Calculated properties

Pt substituting for one Ti atom 2.2 Å below the (100) surface of TiN was studied in rev-vdW-DF2 (remark: run without spin, though it may be magnetic), where its height of Pt above the clean surface's top atoms equals -1.44 Å, its displacement of Pt from the lattice site equals 0.76 Å, its distance from Pt to the nearest N equals 2.02 Å, its distance from Pt to the nearest Ti equals 2.54 Å, its Bader charge of Pt equals 0.04 e and its largest displacement of a host atom equals 0.58 Å.
Within r²SCAN+rVV10, the removal of one surface atom as GeF2(g) on Ge(100)-(2×1):Cl (one Cl on each dimer atom) with 1.6 Cl per nm² replaced by F (1.28 nm² surface cell) (remark: not checked against measurements; an upper bound) is found to have a removal energy (at the easiest site found, with any ligands taken from the surface) of 2.82 eV.
Within HSE06+D3(BJ), an O dangling bond (backed by one Si) with added H near the interface of amorphous SiO2 on monolayer MoS2 (0.7 Å from interface 2 on the amorphous SiO2 side) (remark: one site in one model; includes a wider rearrangement of the stack; the defect moves or rebonds away from this site; a lower structure may be missing; this method missed its lab check) is found to have a binding energy (positive if bound) relative to interstitial H 5.1 Å into the amorphous SiO2 (Fermi level at the VBM of monolayer MoS2) of 1.55 eV.
Within TASK, a single germanium vacancy near the boundary between SiO2 and (110) Si0.75Ge0.25 pseudomorphically strained to silicon (6.8 Å from interface 1 on the Si0.75Ge0.25 side, at a site with 1 Ge and 3 Si nearest neighbours) (remark: one site in one model; a nearby site is lower; a lower state of another sort isn't counted; the same calculation in HSE06 missed its lab check) is found to have an effective correlation energy U (charge -1) of 0.02 eV.
Within HSE06+D3(BJ), V_O near the a-Al2O3/1L-WSe2 interface (d = 4.3 Å from interface 2 into a-Al2O3, local coordination 3 × Al) (remark: one site in one model; the defect moves or rebonds away from this site) is found to have a net spin moment (charge state +2) of 0.00 μB and a shortest distance across the vacancy, Al-Al (charge state +2) of 3.31 Å.
gaseous Mg(iPr-amd) (name: (N,N'-diisopropylacetamidinato)magnesium) was studied in G0W0@ωB97X-D3(BJ)//ωB97X-D3(BJ) (remark: not checked against measurements), where its binding energy of occupied level 25 (counted from the highest, with levels of like energy grouped) equals 26.6 eV and its binding energy of occupied level 26 (counted from the highest, with levels of like energy grouped) equals 28.7 eV.
The band of the antisymmetric deformation of CH3 bonded to N (mixed with the umbrella of CH3 bonded to N; 17 modes per cell) at the reacting site after the step Hf(NMe2)4 → Hf(NMe2)3* + NMe2* on bare AlN(10-10) (0.9 nm² cell) was studied in DFT (PBEsol) (remark: not checked against measurements; the product may have lower forms; rough, from few k-points), where its infrared intensity (per cell, summed over both in-plane directions) equals 240 km/mol.
the CoAl(110)/wz-AlN(0001)/CoAl(110) stack in short circuit (8 cation planes thick, CsCl-type CoAl strained to fit the film, abrupt single-domain model, polarized from bottom to top, with one N vacancy in the outermost layer at the top interface, one per 42 Å², neutral cell) was studied in PBEsol with a finer k-mesh on r²SCAN+rVV10 geometries (remark: not checked against measurements; an energy is sensitive to spin; includes a slide or shear of the stack), where its vacancy formation energy (relative to N2 at 0 K, uncorrected) equals 3.09 eV.